- Ga2O3 in the amorphous phase, Ga atom (with a share of the trapped electrons; neighbours O at 1.82, 1.90 and 2.01 Å; nearest metal Ga at 2.48 Å; 1.53 Å from the defect) at an O vacancy with one H 2.6 Å away (charge -1; as H on metal; the missing O was bonded to 4 Ga; the metals nearest to the vacant site are Ga at 1.5 Å, Ga at 1.8 Å, Ga at 2.3 Å, Ga at 2.3 Å and Ga at 3.3 Å): LAK on r2SCAN geometries (remark: such values missed their lab check; a learned potential made the glass; metals trap two of the electrons) ⁷¹Ga NMR quadrupolar coupling parameter C_Q -33.1 MHz, quadrupole asymmetry parameter η 0.38
- amorphous In-Ga-O with In:Ga = 1:5, Ga atom (bonded to 4 O; 3.38 Å from the defect) at an O vacancy (charge 0; the missing O was bonded to 1 In and 2 Ga; nearest metals Ga at 1.5 Å, In at 1.8 Å, Ga at 2.3 Å, Ga at 3.2 Å and Ga at 3.4 Å): HSE06 on r2SCAN geometries (remark: such values missed their lab check; a learned potential made the glass) ⁷¹Ga NMR quadrupolar coupling parameter C_Q 12.4 MHz
- amorphous Ga-Zn-O with Ga:Zn = 5:1, Ga atom (neighbours O at 1.87, 1.94, 1.95 and 1.97 Å; H at 1.74 Å; nearest metal Ga at 2.94 Å; 1.74 Å from the defect) at an O vacancy holding one H (charge +1; as H on metal; the missing O was bonded to 3 Ga; nearest metals Ga at 1.8 Å, Ga at 1.8 Å, Ga at 2.0 Å, Zn at 2.9 Å and Ga at 3.0 Å): r2SCAN (remark: such values missed their lab check; a learned potential made the glass) ⁷¹Ga NMR quadrupolar coupling parameter C_Q 21.3 MHz, quadrupole asymmetry parameter η 0.42
- amorphous Ga-Zn-O with Ga:Zn = 2:1, Ga atom (bonded to 4 O; 3.03 Å from the defect) at interstitial H (charge -1; as H on metal; nearest metals Ga at 1.6 Å, Ga at 2.7 Å, Zn at 2.8 Å, Zn at 3.0 Å and Ga at 3.0 Å): r2SCAN (remark: such values missed their lab check; a learned potential made the glass; usually not the lowest form at this charge; includes a lasting rearrangement of the glass; the sign means little, as η is near 1) ⁷¹Ga NMR quadrupolar coupling parameter C_Q 12.4 MHz, quadrupole asymmetry parameter η 0.90
- amorphous Ga-Zn-O with Ga:Zn = 1:1, Ga atom (bonded to 4 O; to 5 O without the defect; 2.02 Å from the defect) at an O vacancy (charge +2; the missing O was bonded to 2 Ga and 2 Zn; nearest metals Ga at 1.8 Å, Ga at 2.0 Å, Zn at 2.1 Å, Zn at 2.6 Å and Zn at 3.4 Å): HSE06 on r2SCAN geometries (remark: such values missed their lab check; a learned potential made the glass) ⁷¹Ga NMR quadrupolar coupling parameter C_Q -13.9 MHz